First-principles data

1. beta-gallia, Hᵢ, most stable configuration of each charge state: HSE06 (remark: not checked against measurements) formation enthalpy change ΔHf of the defect (q = +1, EF = E_VBM) at -1.5% hydrostatic volumetric strain 49 meV, formation enthalpy change ΔHf of the defect (q = +1, EF = E_VBM) at +1.5% hydrostatic volumetric strain -50 meV, ΔE_form (-2% biaxial strain, (001) plane, q = +1, EF at VBM) 64 meV, ΔE_form (+2% biaxial strain, (001) plane, q = +1, EF at VBM) 7 meV, formation energy relative to the unstrained crystal at -1% strain under [100] uniaxial stress, charge +1, Fermi energy at the valence band edge 17 meV, formation energy relative to the unstrained crystal at +1% strain under [100] uniaxial stress, charge +1, Fermi energy at the valence band edge -16 meV